* clean Cu(111), reaction NMe2* → NMe* + CH3* (ligand's decomposition on a metal; following HNMe2 → NMe2* + H), 0.88 nm² slab cell: r²SCAN+rVV10 d(N–C) at the TS (bond cleaved) 2.08 Å, ν_i(TS), lower bound 476 cm-1